DFT results

At the HSE06 level, the (11-20) facet of SrYZn2Ga2 (P-3m1) (6.7-Å-thick slab) (remark: doubtful: it includes the strain energy of another functional's geometry) shows a surface energy γ of 1.20 J m⁻².
At the SevenNet-0 (machine-learned potential) level, the (110) facet of Ca2Ti2SnO8 (C2/m) (15.8-Å-thick slab) shows a surface energy γ of 0.74 J m⁻².